Q: What does r2SCAN-D4//ωB97X-D3(BJ) give for the gas-phase ligand exchange CoCl2 + SiH(CH3)3 → CoHCl + SiCl(CH3)3 (remark: not checked against measurements)?
A: The ΔH_rxn at 298 K is 51.2 kJ mol⁻¹.

Q: What does PW6B95-D3(BJ)//ωB97X-D3(BJ) give for SiH2IOCH3 + CH3OH → SiH2(OCH3)2 + HI (gas-phase protonolysis)?
A: The ΔH_rxn at 298 K is -23.0 kJ mol⁻¹.

Task: estimate the PBE0-D3(BJ)//ωB97X-D3(BJ) result for Rh(CH2CHCH2)3 + HBr → Rh(CH2CHCH2)2Br + CH3CHCH2 (gas-phase protonolysis) (remark: the same calculation in ωB97M-V missed its lab check on transition metals' reaction enthalpies).
Answer: ΔH_rxn at 298 K -66.0 kJ mol⁻¹

Q: What does r2SCAN-D4//ωB97X-D3(BJ) give for the homogeneous gas reaction in which SnH(CH3)3 and AlH3 swap ligands to yield SnH2(CH3)2 and AlH2(CH3) (remark: not checked against measurements)?
A: The ΔH_rxn at 298 K is -24.0 kJ mol⁻¹.

Q: What does PBE0-D3(BJ)//ωB97X-D3(BJ) give for Ta(CH3O)(CH3)2Cl2 + CH3OH → Ta(CH3O)2(CH3)Cl2 + CH4 (gas-phase protonolysis) (remark: the same calculation in ωB97M-V missed its lab check on transition metals' reaction enthalpies)?
A: The ΔH_rxn at 298 K is -163.9 kJ mol⁻¹.

Q: What does r2SCAN-D4//ωB97X-D3(BJ) give for the homogeneous gas reaction in which YCl3 and AlI3 swap ligands to yield YCl2I and AlClI2 (remark: not checked against measurements)?
A: The ΔH_rxn at 298 K is -2.5 kJ mol⁻¹.

Task: estimate the r2SCAN-D4//ωB97X-D3(BJ) result for the gas-phase insertion Al(CH3)2Cl + GeH2 → Al(GeH2Cl)(CH3)2 (remark: the bond is only partly broken in the product).
Answer: ΔH_rxn at 298 K -127.3 kJ mol⁻¹

Q: What does CCSD(T)//ωB97X-D3(BJ) give for the formation of Si(CH3)3 and HCl from SiH(CH3)3 and a free Cl atom via gas-phase abstraction?
A: The ΔH_rxn at 298 K is -32.1 kJ mol⁻¹.

Task: estimate the PW6B95-D3(BJ)//ωB97X-D3(BJ) result for Hf(CH3O)3(NH2) + NH3 → Hf(CH3O)2(NH2)2 + CH3OH (gas-phase protonolysis) (remark: the same calculation in ωB97M-V missed its lab check on transition metals' reaction enthalpies).
Answer: ΔH_rxn at 298 K 74.9 kJ mol⁻¹

Task: estimate the PW6B95-D3(BJ)//ωB97X-D3(BJ) result for SiCl(OH)3 + H2O → Si(OH)4 + HCl (gas-phase protonolysis).
Answer: ΔH_rxn at 298 K -14.4 kJ mol⁻¹

Q: What does PBE0-D3(BJ)//ωB97X-D3(BJ) give for the gas-phase oxygen transfer CoCl2 + N2O → CoOCl2 + N2 (remark: the same calculation in ωB97M-V missed its lab check on transition metals' reaction enthalpies)?
A: The ΔH_rxn at 298 K is 52.2 kJ mol⁻¹.

Q: What does PW6B95-D3(BJ)//ωB97X-D3(BJ) give for the gas-phase reaction SiH2(CH3)(N(CH3)2) + H2 → SiH3N(CH3)2 + CH4?
A: The ΔH_rxn at 298 K is -13.1 kJ mol⁻¹.

Task: estimate the PBE0-D3(BJ)//ωB97X-D3(BJ) result for BCl2CH3 + HCl → BCl3 + CH4 (gas-phase protonolysis).
Answer: ΔH_rxn at 298 K -60.3 kJ mol⁻¹

Task: estimate the PW6B95-D3(BJ)//ωB97X-D3(BJ) result for the ligand-exchange reaction CpNi(allyl) + SiH(CH3)3 → CpNiH + Si(CH2CHCH2)(CH3)3 in the gas phase (remark: not checked against measurements).
Answer: ΔH_rxn at 298 K 91.6 kJ mol⁻¹

Q: What does PW6B95-D3(BJ)//ωB97X-D3(BJ) give for the gas-phase insertion reaction of GeH2 with RhCl(CO)2 giving Rh(GeH2Cl)(CO)2 (remark: the same calculation in ωB97M-V missed its lab check on transition metals' reaction enthalpies; the bond is only partly broken in the product)?
A: The ΔH_rxn at 298 K is -246.7 kJ mol⁻¹.

Q: What does CCSD(T)//ωB97X-D3(BJ) give for the homogeneous gas reaction in which RhCl3 and GeH4 swap ligands to yield RhHCl2 and GeH3Cl (remark: not checked against measurements; a ground state's spin is unsure; a large T1 diagnostic)?
A: The ΔH_rxn at 298 K is -82.3 kJ mol⁻¹.

Task: estimate the PW6B95-D3(BJ)//ωB97X-D3(BJ) result for the gas-phase addition Ir(Me-amd)(CO)2 + SiH2Cl2 = Ir(Me-amd)(SiH2Cl)Cl(CO)2 (Me-amd: N,N'-dimethylacetamidinate) (remark: the same calculation in ωB97M-V missed its lab check on transition metals' reaction enthalpies; the path may end in a higher isomer of the product).
Answer: ΔH_rxn at 298 K -33.8 kJ mol⁻¹

Task: estimate the PBE0-D3(BJ)//ωB97X-D3(BJ) result for the gas-phase oxidative addition Rh(C2H4)Cp + GeH4 → RhH(C2H4)(GeH3)Cp (remark: the same calculation in ωB97M-V missed its lab check on transition metals' reaction enthalpies).
Answer: ΔH_rxn at 298 K -170.0 kJ mol⁻¹

Q: What does r2SCAN-D4//ωB97X-D3(BJ) give for SiF2(OH)2 + H2O → SiF(OH)3 + HF (gas-phase protonolysis)?
A: The ΔH_rxn at 298 K is 39.9 kJ mol⁻¹.

Task: estimate the ωB97M-V//ωB97X-D3(BJ) result for the homogeneous gas reaction in which HfH3Cl and AlH3 swap ligands to yield HfH4 and AlH2Cl (remark: not checked against measurements).
Answer: ΔH_rxn at 298 K 59.3 kJ mol⁻¹, ΔG of reaction at 100 °C and 1 bar 59.9 kJ mol⁻¹, ΔG of reaction at 200 °C and 1 bar 60.1 kJ mol⁻¹, ΔG of reaction at 300 °C and 1 bar 60.2 kJ mol⁻¹ and ΔG of reaction at 400 °C and 1 bar 60.4 kJ mol⁻¹

Q: What does PBE0-D3(BJ)//ωB97X-D3(BJ) give for the bimolecular gas-phase addition step N2H4 + MoOCl3 → Mo(NH2NH)(OH)Cl3 (remark: not checked against measurements)?
A: The ΔH_rxn at 298 K is -54.9 kJ mol⁻¹.

Task: estimate the PW6B95-D3(BJ)//ωB97X-D3(BJ) result for the gas-phase ligand exchange Ni(dmap)2 + AlH3 → NiH(dmap) + AlH2(dmap) (dmap: 1-dimethylamino-2-propoxide) (remark: not checked against measurements).
Answer: ΔH_rxn at 298 K -64.7 kJ mol⁻¹

Task: estimate the PW6B95-D3(BJ)//ωB97X-D3(BJ) result for the homogeneous gas reaction in which GaH2(C2H5) and AlH3 swap ligands to yield GaH3 and AlH2(C2H5) (remark: not checked against measurements).
Answer: ΔH_rxn at 298 K -8.0 kJ mol⁻¹

Task: estimate the r2SCAN-D4//ωB97X-D3(BJ) result for MoO(CH3O)Cl3 + CH3OH → MoO(CH3O)2Cl2 + HCl (gas-phase protonolysis) (remark: the same calculation in ωB97M-V missed its lab check on transition metals' reaction enthalpies).
Answer: ΔH_rxn at 298 K -31.9 kJ mol⁻¹

Task: estimate the r2SCAN-D4//ωB97X-D3(BJ) result for the gas-phase oxygen transfer IrH(CO)3 + N2O → IrH(O)(CO)3 + N2 (remark: the same calculation in ωB97M-V missed its lab check on transition metals' reaction enthalpies; a species has a lower, rearranged form).
Answer: ΔH_rxn at 298 K -48.5 kJ mol⁻¹

Task: estimate the ωB97M-V//ωB97X-D3(BJ) result for Ta(NH2)Cl4 + NH3 → Ta(NH2)2Cl3 + HCl (gas-phase protonolysis) (remark: this method missed its lab check on transition metals' reaction enthalpies).
Answer: ΔH_rxn at 298 K 38.8 kJ mol⁻¹, ΔG of reaction at 100 °C and 1 bar 38.9 kJ mol⁻¹, ΔG of reaction at 200 °C and 1 bar 38.4 kJ mol⁻¹, ΔG of reaction at 300 °C and 1 bar 37.7 kJ mol⁻¹ and ΔG of reaction at 400 °C and 1 bar 36.7 kJ mol⁻¹

Task: estimate the rev-vdW-DF2//PBE0-D3(BJ) result for the gas-phase reaction CH3CH2NH2 → C2H5 + NH2 (remark: not checked against measurements).
Answer: enthalpy of reaction at 298 K 354.5 kJ mol⁻¹

Q: What does PBE0-D3(BJ)//ωB97X-D3(BJ) give for the gas-phase protolysis SiH(CH3)3 + CH3SH → Si(CH3)3(SCH3) + H2?
A: The ΔH_rxn at 298 K is -55.5 kJ mol⁻¹.

Q: What does PBE0-D3(BJ)//ωB97X-D3(BJ) give for the gas-phase ligand exchange Rh(EtCp)(chd) + Al(CH3)3 → Rh(CH3)(chd) + Al(EtCp)(CH3)2 (chd: 1,3-cyclohexadiene) (remark: not checked against measurements)?
A: The ΔH_rxn at 298 K is 182.2 kJ mol⁻¹.

Q: What does PW6B95-D3(BJ)//ωB97X-D3(BJ) give for the gas-phase abstraction Rh(MeCp)(chd) + F → Rh(cyclo[C(CH2)CHCHCHCH])(chd) + HF (chd: 1,3-cyclohexadiene) (remark: the same calculation in ωB97M-V missed its lab check on transition metals' reaction enthalpies)?
A: The ΔH_rxn at 298 K is -185.4 kJ mol⁻¹.

Task: estimate the PBE0-D3(BJ)//ωB97X-D3(BJ) result for the gas-phase ligand exchange Ir(acac)(cod) + SiH(CH3)3 → IrH(cod) + Si(CH3)3(OC(CH3)(CHC(CH3)(O))) (acac: acetylacetonate, cod: 1,5-cyclooctadiene) (remark: not checked against measurements).
Answer: ΔH_rxn at 298 K 142.2 kJ mol⁻¹

Q: What does PW6B95-D3(BJ)//ωB97X-D3(BJ) give for the gas-phase protolysis MoO2(NH2)Cl + NH3 → MoO2(NH2)2 + HCl (remark: the same calculation in ωB97M-V missed its lab check on transition metals' reaction enthalpies)?
A: The ΔH_rxn at 298 K is 63.3 kJ mol⁻¹.